First-principles data

With WC, we obtain for Al₃PdMg₃Ge₂ (P6̄2m, no. 189) a DOS near EF (about ±0.2 eV) of 0.195 states/eV per atom.
Calculations on NbZr₂Se₆ (C2/m, no. 12) with rVV10 yield a DOS near EF (about ±0.2 eV) of 0.408 states/eV per atom, an arithmetic mean of the Voigt and Reuss shear moduli of 15.83 GPa, a polycrystalline Young's modulus (Hill) of 41.46 GPa and a ν (Hill average) of 0.310.
Calculations on the (110) surface of Mg4In3Ga (P4/mmm) (6.8 Å film) with DFT (PBEsol) yield a DOS near EF (about ±0.2 eV) of 0.519 states/eV per atom.
With HSE06 hybrid DFT, we obtain for the (100) surface of LaPdSb2 (P4/nmm) (6.7 Å film) a DOS near EF (about ±0.2 eV) of 0.582 states/eV per atom.
With AM05, we obtain for a (100)-oriented slab of FeRuTi₆ (thickness ≈ 11 Å, indexed as {110} in the underlying tetragonal cell) a DOS near EF (about ±0.2 eV) of 1.136 states/eV per atom.
Calculations on the (100) surface of Mo₇W₅ (C2/m, no. 12) (20.0 Å thick) with r2SCAN+SOC yield a DOS near EF (about ±0.2 eV) of 0.585 states/eV per atom.
Calculations on the (0001) surface of CrMo₂ (P3̄m1, no. 164) (5.3 Å thick) with r2SCAN meta-GGA yield a DOS near EF (about ±0.2 eV) of 1.058 states/eV per atom.
Calculations on a (010)-oriented slab of PdMnTe₄ (film thickness ca. 8 Å, Miller–Bravais indices {11-20} in the underlying hexagonal lattice) with r2SCAN meta-GGA (remark: doubtful) yield a DOS near EF (about ±0.2 eV) of 0.426 states/eV per atom and an electron spin polarization in an energy window around EF of 23.73 %.
With DFT-LDA, we obtain for the (110) surface of GaRhFeRu (F4̄3m, no. 216) (8.4 Å thick) a DOS near EF (about ±0.2 eV) of 0.997 states/eV per atom, an electron spin polarization in an energy window around EF of 16.37 % and a maximum local spin moment of 2.812 μ_B.
Calculations on a (110)-oriented slab of Zr₃Te (roughly 10 angstroms thick) with HISS yield a DOS near EF (about ±0.2 eV) of 0.685 states/eV per atom.
With HSE06 hybrid DFT, we obtain for In₄Ni₂MgCa (Amm2, no. 38) a DOS near EF (about ±0.2 eV) of 0.333 states/eV per atom.
Calculations on Fe5AlSi4 (P4/mmm) with DFT (PBEsol) yield a DOS near EF (about ±0.2 eV) of 0.356 states/eV per atom.
With DFT (PBEsol), we obtain for the (110) surface of Ga₃PdSc₄ (P4/mmm, no. 123) (11.7 Å thick) a DOS near EF (about ±0.2 eV) of 0.700 states/eV per atom.
Calculations on the (10-10) surface of MgZr6Bi2 (P-62m) (20.2 Å film) with MGGAC yield a DOS near EF (about ±0.2 eV) of 0.786 states/eV per atom.
With r2SCAN+SOC, we obtain for In₅Y₄Sr (P4/mmm, no. 123) a DOS near EF (about ±0.2 eV) of 0.516 states/eV per atom.
With HSE06 hybrid DFT, we obtain for a (110)-oriented slab of InZnBa₂ (around 14 angstroms thick, outermost barium swapped out for calcium) a DOS near EF (about ±0.2 eV) of 0.656 states/eV per atom.
With N12, we obtain for Ir₂MoTi₃ (Cmmm, no. 65) a DOS near EF (about ±0.2 eV) of 0.454 states/eV per atom.
Calculations on the (100) surface of Ru₅Nb₂Ta (Pbam, no. 55) (8.1 Å thick) with HSE06 hybrid DFT yield a DOS near EF (about ±0.2 eV) of 0.438 states/eV per atom.
Calculations on the (001) surface of NbW6Mo5 (Immm) (6.7 Å film) with DFT-LDA yield a DOS near EF (about ±0.2 eV) of 0.979 states/eV per atom.
With DFT-LDA, we obtain for SnHf₂Se₅Te (Cm, no. 8) a DOS near EF (about ±0.2 eV) of 0.196 states/eV per atom.
Calculations on SnZnIrSr (R3m, no. 160) with mBEEF yield a DOS near EF (about ±0.2 eV) of 0.288 states/eV per atom and a ⟨vF⟩ of 6.114 10⁵ m/s.
With HSE06 hybrid DFT, we obtain for the (100) surface of Sn₂Rh₂Sr (P4/nmm, no. 129) (6.8 Å thick) a DOS near EF (about ±0.2 eV) of 0.495 states/eV per atom.
With DFT (PBEsol), we obtain for the (101̄0) surface of VHf₂N₃ (P3̄m1, no. 164) (10.8 Å thick) (remark: doubtful) a DOS near EF (about ±0.2 eV) of 0.446 states/eV per atom.
Calculations on the (101̄0) surface of YPo (Fm3̄m, no. 225) (6.3 Å thick) with DFT (PBEsol) yield a DOS near EF (about ±0.2 eV) of 0.980 states/eV per atom.
With MS-B86bl, we obtain for the (110) surface of HfZrCSi (P4/mmm) (5.0 Å film) a DOS near EF (about ±0.2 eV) of 0.205 states/eV per atom.
Calculations on the (010) surface of Ga₂CaSr₂Ge₂ (Immm, no. 71) (6.9 Å thick) with optB88-vdW (remark: doubtful) yield a DOS near EF (about ±0.2 eV) of 0.607 states/eV per atom.
With optB88-vdW, we obtain for the (110) surface of Hf₄CN (I4₁md, no. 109) (10.7 Å thick) a DOS near EF (about ±0.2 eV) of 0.685 states/eV per atom.
With MS-B86bl, we obtain for the (100) surface of Al₄YMg (Immm, no. 71) (8.9 Å thick) a DOS near EF (about ±0.2 eV) of 0.525 states/eV per atom.
Calculations on the (001) surface of Au₆La (C2/c, no. 15) (8.9 Å thick) with r2SCAN+SOC yield a DOS near EF (about ±0.2 eV) of 0.282 states/eV per atom.
Calculations on the (112̄0) surface of Al₃Cu₂Ag₃ (P3m1, no. 156) (4.3 Å thick) with DFT (PBEsol) (remark: doubtful) yield a DOS near EF (about ±0.2 eV) of 0.392 states/eV per atom.
With DFT (PBEsol), we obtain for the (112̄0) surface of MoTa₂Ti₆ (P3̄, no. 147) (3.9 Å thick) a DOS near EF (about ±0.2 eV) of 1.303 states/eV per atom.
Calculations on Sn₃Au₂ (P6₃/mmc, no. 194) with r2SCAN+rVV10 yield a DOS near EF (about ±0.2 eV) of 0.415 states/eV per atom.